- TiBr4* on Si-terminated TiSi2(021) (C49 phase, cell with a < c < b): rev-vdW-DF2 (remark: some starts fell apart, so it may be short-lived) max. Ti-Br bond length (adsorbate) 2.36 Å